Simulation summary

When Rh₂ZnIn₂ (space group #71) is calculated with r2SCAN meta-GGA, the volume is 17.2 Å³/atom.